DFT results

Crystal; Case; Functional; Remark; Result
the aqueous cleavage of the Si-N bond of Si(CH3)2(NH2)-NHSiH3 (a cluster model of SiCN) by H2F3⁻; 3 further explicit waters, etchant at 1 mol/L, associative path; ωB97M-V/C-PCM//B3LYP-D4; "this method missed its lab check; in ωB97M-V/SMD it lies below a neighboring minimum, so is no barrier from that side"; Gibbs free energy of the fourth transition state (Si-N bond cleavage) relative to the separated reactants at 25 °C -2.6 kJ/mol
Zr–O bond-breaking reaction between HF2⁻ and ZrF3-OSi(OH)3 (zirconium silicate in the cluster approximation) under aqueous conditions; microsolvated by 3 extra waters, 1 mol/L etchant, metal binds the entering ligand first; PBE0-D3(BJ)/SMD//B3LYP-D4; "this method missed its lab check; includes the metal's uptake of water; the metal may hold too few waters; forms with a further bridge, which can be much lower, were left out"; "Gibbs free energy of the fourth transition state (Zr-O bond cleavage) relative to the separated reactants at 25 °C -71.5 kJ/mol; free energy of the product complex with respect to the isolated reactants at 25 °C -111.7 kJ/mol"
HF/H3O⁺ cleavage of the Si-O bond in Si(CH2CH2CF3)(OH)2-OSiH3, a cluster model of a low-k film or silane monolayer, in aqueous solution; 3 extra explicit H2O, [preassociated etchant] = 1 M, associative mechanism; LC-ωPBE-D3(BJ)/SMD//B3LYP-D4; this method missed its lab check; "Gibbs free energy of the fourth transition state (Si-O bond cleavage) relative to the separated reactants at 25 °C 54.4 kJ/mol; free energy of the product complex with respect to the isolated reactants at 25 °C 26.2 kJ/mol"